| Formula | Symmetry | Case | Theory | Remark | Result |
|---|---|---|---|---|---|
| Ti-Mo compound Ti4Mo3 | C2/m | (100) biaxial strain, ε = -1.5% | EAM (force field) | - | energy difference ΔE with respect to the unstrained lattice 7.032 meV per atom; average in-plane normal stress (+ tensile, − compressive) -4.583 GPa |
| SrB2O3F2 | P31m | - | rev-vdW-DF2 | - | volume per atom 9.9 Å3/atom |
| Nb-Pt compound Nb6Pt7 | R-3m | - | HSE06 | doubtful: it includes the strain energy of another functional's geometry | heat of formation -0.55 eV per atom |
| ZnPtO3 (zinc platinum oxide) | Cmmm | - | r2SCAN-L | doubtful: it includes the strain energy of another functional's geometry | heat of formation -0.94 eV per atom |
| W-Cu-Al compound WCuAl | Imma | - | OFR2 | doubtful: it includes the strain energy of another functional's geometry | heat of formation -0.11 eV per atom |
| Fe-Pt-Pd compound FePt2Pd | Pmmm | - | PET-OMat-S (machine-learned potential) | without LO-TO splitting | ω_max(Γ) 215 cm^-1 |
| C14H14N4O6 | P-1 | at 1.5 GPa | HSE06+D3(BJ) | - | calculated band gap 3.46 eV |
| Mo-W-Al compound MoW6Al | P4/mmm | - | HSE06 | doubtful: it includes the strain energy of another functional's geometry | heat of formation 0.07 eV per atom |
| TaMo7 | P4/mmm | -2.4% uniaxial strain along [110], other dimensions held | EAM (force field) | - | energy difference ΔE with respect to the unstrained lattice 12.65 meV per atom; uniaxial stress (tension positive) -10.77 GPa |
| Pb2FeBiO6 | Fm-3m | - | MS-B86bl | - | D(E) averaged from about 0.2 eV below to about 0.2 eV above EF 0.119 states/eV per atom; spin polarisation in the vicinity of the Fermi level -73.67 %; max. atomic spin moment ms 2.549 μ_B |
| Sr2RhCoN | P4/mmm | - | r²SCAN | - | C13 32.62 GPa; C33 279.7 GPa; C44 24.56 GPa; max. atomic spin moment ms 1.921 μ_B; ν_VRH 0.277; longitudinal acoustic velocity (polycrystalline average) 4.649 km s⁻¹ |
| SbInF6 | R-3 | - | GAM | doubtful: it relaxed to a cell whose proportions differ from the given one's by over 8% | volume per atom 18.0 Å3/atom |
| Ca3ZnTaNbO9 | P3m1 | - | HSE06 | - | heat of formation -2.82 eV per atom |
| Si13C | Imm2 | at 5 GPa | GAM | - | volume per atom 17.5 Å3/atom |
| ordered Ga0.5Al0.5P0.25As0.75 | P3m1 | uniaxial strain ε = +1% along [0001] | PET-OMAD-S (machine-learned potential) | - | energy difference ΔE with respect to the unstrained lattice 0.929 meV per atom; uniaxial stress (tension positive) 1.332 GPa |
| Al6C3N2 | R-3m | +1% [1-100] uniaxial strain, lateral dimensions fixed | MACE-MPA-0 (machine-learned potential) | - | energy difference ΔE with respect to the unstrained lattice 1.184 meV per atom; uniaxial stress (tension positive) 3.251 GPa |